DFT results

When tetragonal La2SrS2F4 in I4/mmm is calculated with DFT (r2SCAN), the volume is 18 Å3/atom.

When hexagonal Ga3PtNb2 in P63/mmc is calculated with AM05, the electronic DOS in a window of about ±0.4 eV centered on the Fermi energy is 0.380 states/eV per atom.

We ran MACE-MPA-0 (machine-learned potential) on orthorhombic PtCa2O4 in Pbam and found that its shear modulus (VRH average) is 50.64 GPa, its VRH-averaged elastic modulus E is 131.7 GPa, its polycrystalline Poisson's ratio ν (Hill average) is 0.301, its polycrystalline P-wave velocity is 5.330 km/s, its polycrystalline shear wave velocity is 2.846 km/s and its θD from elastic constants is 403.9 K.

We ran PET-OMat-S (machine-learned potential) on Co2IrCu3Al3 in Fmm2 and found that its volume is 12 Å3/atom.

When N substituting for S (site 3 of 5) in ZrSn3S5Se3 in P3m1 (1 in 15) is calculated with r²SCAN+rVV10 (remark: doubtful: it includes the strain energy of another functional's geometry), the substitution energy E_sub is 1.9 eV.

We ran DFT (r2SCAN) on trigonal Ti4Si2CN in P-3m1 and found that its cell length a is 3.010 Å and its unit-cell edge length c is 12.79 Å.

We ran r²SCAN+SOC on trigonal Zr6N6TeS2 in P-31m and found that its hole effective mass (harmonic mean over directions) is 0.479 mₑ and its energy of mixing ΔE_mix (reference states: Zr2N2Te and Zr2N2S, both in space group P-3m1) is 42.37 meV/atom.

When a (0 0 1) slab of monoclinic SrGeN2 in P21/c (slab thickness = 5.2 Å) is calculated with optB88-vdW, the valence band maximum below the vacuum level is 3.5 eV.

We ran mBEEF on triclinic BiZn2Au10 in P-1 and found that its electronic DOS in a window of about ±0.4 eV centered on the Fermi energy is 0.330 states/eV per atom.

When Ga substituting for In (next to 3 Pd, 2 Pt and 6 Ti) in Ti2PtPdIn2 in P-6m2 (1 in 12) is calculated with N12 (remark: doubtful: it includes the strain energy of another functional's geometry), the substitution energy E_sub is -0.6 eV.

When a (1 0 0) slab of tetragonal Ga2Au2Ba in I4/mmm (slab thickness = 4.5 Å) is calculated with hybrid DFT (HSE06) (remark: doubtful: it includes the strain energy of another functional's geometry), the surface energy per unit area is 0.8 J/m².

When the (110) surface of Mg2Nb2O7 in C2/m (5.2 Å film) is calculated with HSEsol, the valence band maximum below the vacuum level is 8.4 eV.

We ran r²SCAN+D3(BJ) on monoclinic Mo2NbSe6 in Cm and found that its electronic DOS in a window of about ±0.2 eV centered on the Fermi energy is 0.386 states/eV per atom.

We ran PBEsol+D3 on an Au substitutional on Mg (Au_{Mg}) in orthorhombic MgGeN2 in Pna21 (1 out of 8) and found that its net spin magnetic moment per cell is 0.998 μ_B and its highest spin moment of any atom is 0.333 μ_B.

When tetragonal AgPdSrAs2 in P4/nmm is calculated with PET-OMat-S (machine-learned potential), the B0 is 73 GPa.

When a (10-10) slab of rhombohedral RuTi4 in R-3m (slab thickness = 8.9 Å) is calculated with DFT (PBEsol), the surface energy per unit area is 2.4 J/m².

When a (0 0 1) slab of orthorhombic TiW2HfO8 in Immm (slab thickness = 10.3 Å) is calculated with DFT (PBEsol) (remark: doubtful: this method may have relaxed the cell to another structure than the given one), the electronic DOS in a window of about ±0.2 eV centered on the Fermi energy is 0.600 states/eV per atom.

We ran DFT (r2SCAN) on monoclinic HgCd4S4Se in Cm and found that its theoretical largest eigenvalue gap in the neighborhood of the Fermi level is 0.816 eV and its theoretical gap between the highest occupied and lowest unoccupied levels is 0.816 eV.

When a neutral Al-on-Ga antisite (Al_{Ga}) (site 1 of 2) in rhombohedral Al5Ga2As7 in R3m (42-atom supercell, elemental reference states) is calculated with vdW-DF3-opt1 (remark: doubtful: it includes the strain energy of another functional's geometry), the formation energy E_f is -0.4 eV.

We ran MS1 on an I substitutional on S (I_{S}) (site 1 of 6) in monoclinic In2Na2SiS6 in Cc (1 out of 24) and found that its net spin magnetic moment per cell is 1.002 μ_B and its highest spin moment of any atom is 0.319 μ_B.

When a neutral Hf vacancy (V_{Hf}) in trigonal MoHfN in P3m1 (27-atom supercell, elemental reference states) is calculated with DFT (LDA) (remark: doubtful: it includes the strain energy of another functional's geometry), the formation energy E_f is 4.5 eV.

When a Mn substitutional on Ca (Mn_{Ca}) in cubic CaF2 in Fm-3m (1 out of 8) is calculated with B1WC, the theoretical largest eigenvalue gap in the neighborhood of the Fermi level is 6.427 eV, the theoretical gap between the highest occupied and lowest unoccupied levels is 6.427 eV, the net spin magnetic moment per cell is 5 μ_B and the highest spin moment of any atom is 4.657 μ_B. In the lab, undoped CaF2 (Fm-3m) shows a band gap of 12.0 eV (approximate value).

We ran r²SCANh on a neutral Hg-on-Te antisite (Hg_{Te}) (site 4 of 6) in trigonal Zn2HgCd3Te6 in P3m1 (36-site supercell) and found that its theoretical largest eigenvalue gap in the neighborhood of the Fermi level is 0.462 eV and its theoretical gap between the highest occupied and lowest unoccupied levels is 0.038 eV.

We ran DFT (r2SCAN) on a (0 0 1) slab of monoclinic ZrSi2O6 in C2/c (slab thickness = 10.2 Å) and found that its EA is 2.6 eV.